Calculated properties

Si: silicon with 2 Pd and 1 H added, in charge state −1, structure 4a9ee9 by PBEsol => energy change from the start 0.09 eV